DFT results

Within r²SCAN, Li2LaSiN3 in C2/m is found to have an energy of formation of -1.12 eV/atom. Within r2SCAN+rVV10, KMg2ScO4 in P2/m is found to have an energy of formation of -3.02 eV/atom. KAlW2O8 in R-3m was studied in r²SCAN, where its energy of formation equals -2.48 eV/atom. Within r2SCAN+rVV10, Pt2CuAl in I4/mmm is found to have an energy of formation of -0.75 eV/atom. Ti9Ga4B12 in P-6m2 was studied in r²SCAN, where its energy of formation equals -0.91 eV/atom. Cu14Hg6CdIn13BS35 in P1 was studied in r2SCANh, where its energy of formation equals -0.58 eV/atom. Sc3ZrGaSi2Te in Cmcm was studied in r2SCAN+rVV10, where its energy of formation equals -0.96 eV/atom. Within r2SCAN+U, TlNi15AlSi7O32 in Cm is found to have an energy of formation of -2.01 eV/atom. Within r²SCAN, Y3Pt4Al7 in C2/m is found to have an energy of formation of -1.09 eV/atom. La5Bi3O12 in P212121 was studied in r2SCAN+U, where its energy of formation equals -2.87 eV/atom. SnF4 in I4/mmm was studied in r2SCAN+rVV10, where its energy of formation equals -2.67 eV/atom. When SnF4 (I4/mmm) is measured, the formation enthalpy is -1188 kJ/mol, or -2.463 eV/atom (298.15 K). CaSO3 in P63 was studied in r²SCAN, where its energy of formation equals -2.34 eV/atom. Experiment gives CaSO3 (phase not stated) a formation enthalpy of -1159.4 kJ/mol, or -2.4033 eV/atom (298 K). SrCaZr10Bi2N5 in Imm2 was studied in r²SCAN, where its energy of formation equals -1.27 eV/atom. Within r2SCAN+U+rVV10, Pb2NiF6 in I4/mmm is found to have an energy of formation of -2.49 eV/atom. NaLiMgSiTe4 in Pc was studied in HSE06, where its energy of formation equals -0.71 eV/atom. Within r2SCAN+U, PbCdV2O8 in C2/m is found to have an energy of formation of -1.89 eV/atom. La2CoOsAl4 in P21/m was studied in r²SCAN, where its energy of formation equals -0.47 eV/atom. Within r²SCAN, LiZn2Ta2F15 in R-3c is found to have an energy of formation of -3.19 eV/atom. Ti2TaMnCo4 in P4/mmm was studied in r²SCAN, where its energy of formation equals -0.33 eV/atom. Within rev-vdW-DF2, Bi2S3 in P-3c1 is found to have an energy of formation of -0.39 eV/atom. Experiment gives Bi2S3 (bismuthinite, Pnma) a formation enthalpy of -143.1 kJ/mol. Cu3VO4 in C2/c was studied in r2SCAN+U, where its energy of formation equals -1.31 eV/atom. Hf3Pt2B4 in Immm was studied in r²SCAN, where its energy of formation equals -1.02 eV/atom. BaMg2As2 in I4/mmm was studied in r²SCAN, where its energy of formation equals -1.12 eV/atom. Within r²SCAN, Ag3TaTe4 in Pm (spin-restricted) is found to have an energy of formation of -0.06 eV/atom. GdBiV5O14(PO4) in P1 was studied in r²SCAN, where its energy of formation equals -2.52 eV/atom. Ta13O33 in C2/m was studied in r²SCAN, where its energy of formation equals -3.03 eV/atom. Within r²SCAN, NaGdCuGe24Si32P5 in P1 is found to have an energy of formation of 0.01 eV/atom. CsRbIn2Sb2Te2 in P-1 was studied in r2SCAN+rVV10, where its energy of formation equals -0.67 eV/atom. Within r2SCAN+rVV10, LiCuGaAlS4 in P2221 is found to have an energy of formation of -1.08 eV/atom. Within r2SCAN+U+rVV10, Cs2Ni5Co2O6(AsO4)2 in P-1 is found to have an energy of formation of -1.44 eV/atom. Within r2SCAN+U, Li15CuNi4(PO4)8 in P1 is found to have an energy of formation of -2.38 eV/atom. HfFeP in Pnma was studied in r²SCAN, where its energy of formation equals -0.96 eV/atom.